DFT results

MgZn5CdSe7 (Cm) by HSE06 hybrid DFT => energy of formation -0.93 eV/atom
orthorhombic AlGa3P4 (Pmm2) by r2SCAN meta-GGA => energy of formation -0.58 eV/atom